First-principles data

SnPb4S5 in R-3m, rhombohedral | r2SCAN (remark: without LO-TO splitting) | highest-frequency Γ mode without LO–TO splitting 237 cm^-1
ordered Sn0.25Ge0.75 in R-3m, rhombohedral, uniaxial strain ∥ [11-20]: +2% | SevenNet-l3i5 (machine-learned potential) (remark: without LO-TO splitting) | highest-frequency Γ mode without LO–TO splitting 222 cm^-1
RhPt3 in Pm-3m | r2SCAN (remark: without LO-TO splitting) | highest-frequency Γ mode without LO–TO splitting 204 cm^-1
Ti2GeSSe5 in P3m1, trigonal | r2SCAN+rVV10 (remark: without LO-TO splitting) | highest-frequency Γ mode without LO–TO splitting 364 cm^-1
Zr3MoCu2 in P4/mmm | PBEsol (remark: without LO-TO splitting) | highest-frequency Γ mode without LO–TO splitting 213 cm^-1
AgNCO in Cmcm, orthorhombic, (010) in-plane biaxial strain of +1.6%, no out-of-plane cell relaxation | r2SCAN+D3(BJ) (remark: without LO-TO splitting) | highest-frequency Γ mode without LO–TO splitting 2173 cm^-1
MoNi2 in P6/mmm | HSE06 (remark: without LO-TO splitting) | highest-frequency Γ mode without LO–TO splitting 316 cm^-1
Ga2Te5 in I4/m, tetragonal, +2.4% shear, axes [001] and [110] | PBEsol (remark: without LO-TO splitting) | highest-frequency Γ mode without LO–TO splitting 227 cm^-1
MoZn2Al in P4/mmm, +4.5% shear strain between [100] and [001] | HSE06 (remark: without LO-TO splitting) | highest-frequency Γ mode without LO–TO splitting 338 cm^-1
YRb3Cl6 in R-3, rhombohedral, keeping the Rb3YBr6 lattice | r2SCAN (remark: without LO-TO splitting) | highest-frequency Γ mode without LO–TO splitting 240 cm^-1
Li3FrS2 in P-3m1, trigonal | r2SCAN (remark: without LO-TO splitting) | highest-frequency Γ mode without LO–TO splitting 666 cm^-1
ordered HfGe0.25Sn0.75 in P-43m, cubic | PBEsol (remark: without LO-TO splitting) | highest-frequency Γ mode without LO–TO splitting 207 cm^-1
A15 Cr3Si, -2.4% (110) biaxial strain | r2SCAN (remark: without LO-TO splitting) | highest-frequency Γ mode without LO–TO splitting 471 cm^-1
ordered Y2P0.5As0.5Bi in P2/m, monoclinic, keeping the Sc4PAsBi2 lattice | r2SCAN (remark: without LO-TO splitting) | highest-frequency Γ mode without LO–TO splitting 323 cm^-1
orthorhombic PtSi | MACE-MPA-0 (machine-learned potential) (remark: without LO-TO splitting) | highest-frequency Γ mode without LO–TO splitting 372 cm^-1
stannite Cu2MnSnS4 in I-42m | r2SCAN (remark: without LO-TO splitting) | highest-frequency Γ mode without LO–TO splitting 342 cm^-1
AlCuCa in P-62m, hexagonal | PET-OMat-S (machine-learned potential) (remark: without LO-TO splitting) | highest-frequency Γ mode without LO–TO splitting 264 cm^-1
BeHgZn2S4 in I-42m | PET-OMat-S (machine-learned potential) (remark: without LO-TO splitting) | highest-frequency Γ mode without LO–TO splitting 516 cm^-1
Pt2RhSc in P4/mmm, tetragonal, uniaxially strained by +2% along [100], zero transverse strain | PBEsol (remark: without LO-TO splitting) | highest-frequency Γ mode without LO–TO splitting 237 cm^-1
AuLaSi2 in R-3m, rhombohedral | PBEsol (remark: without LO-TO splitting) | highest-frequency Γ mode without LO–TO splitting 277 cm^-1
ordered AsSbS1.5Se1.5 in R3m, rhombohedral | r2SCAN+D3(BJ) (remark: without LO-TO splitting) | highest-frequency Γ mode without LO–TO splitting 298 cm^-1
Pt5IrNb2 in I4/mmm, tetragonal, uniaxial strain ∥ [100]: -1% | PBEsol (remark: without LO-TO splitting) | highest-frequency Γ mode without LO–TO splitting 179 cm^-1
Ag4PtCu in C2/m, monoclinic | r2SCAN (remark: without LO-TO splitting) | highest-frequency Γ mode without LO–TO splitting 195 cm^-1
B2 MgAu, +0.75% (001) biaxial strain | PBEsol (remark: without LO-TO splitting) | highest-frequency Γ mode without LO–TO splitting 205 cm^-1
ordered Sr0.5Ca0.5I2 in P2/m, monoclinic, -1% (100) biaxial strain | rVV10 (remark: without LO-TO splitting) | highest-frequency Γ mode without LO–TO splitting 190 cm^-1
Y2Se3 in C2/m, monoclinic, +1.5% (001) biaxial strain | PBEsol (remark: without LO-TO splitting) | highest-frequency Γ mode without LO–TO splitting 217 cm^-1
ZnSrO2 in R-3m, rhombohedral | PET-OMat-S (machine-learned potential) (remark: without LO-TO splitting) | highest-frequency Γ mode without LO–TO splitting 455 cm^-1
ordered Sn0.6Si0.4 in I4_1/amd, tetragonal | HSE06 (remark: without LO-TO splitting) | highest-frequency Γ mode without LO–TO splitting 400 cm^-1
ZnNiLa2 in Amm2, orthorhombic, -1.5% (001) biaxial strain | r2SCAN (remark: without LO-TO splitting) | highest-frequency Γ mode without LO–TO splitting 180 cm^-1
BiTeF in P3m1, trigonal, uniaxial strain ∥ [11-20]: +1.6% | HSE06+D3 (remark: without LO-TO splitting) | highest-frequency Γ mode without LO–TO splitting 173 cm^-1
Ba2GeS4 in Ama2, orthorhombic | PBEsol (remark: without LO-TO splitting) | highest-frequency Γ mode without LO–TO splitting 376 cm^-1
Sn2Ca in P-3m1, trigonal, uniaxial strain ∥ [11-20]: +4.5% | LDA (remark: without LO-TO splitting) | highest-frequency Γ mode without LO–TO splitting 165 cm^-1